Crystal & System & Theory & Remark & ΔE of ligand uptake [eV] \\
\hline
F-covered monoclinic HfO2(-111), 18.3 F atoms/nm² & reaction Hf* + F* + Htfac(g) → Hf(tfac)* + HF(g) (tfac = trifluoroacetylacetonate) at a top Hf atom (originally bonded to 6 F; already out on the surface, 6.3 Å from its lattice site), reconstructed surface, 1.31 nm² cell & r2SCAN+rVV10 & not checked against measurements; the surface has many rebuilt forms, and lower ones may exist; the surface is metastable, as it has a lower form & -1.13 \\
β-ZrF4(-111) & reaction Zr(HCOO)3* + F* + HCOOH(g) → Zr(HCOO)4* + HF(g) at a top Zr atom (originally bonded to 6 F), 1.80 nm² cell & rev-vdW-DF2//r2SCAN+rVV10 & not checked against measurements; a state may be metastable & 0.20 \\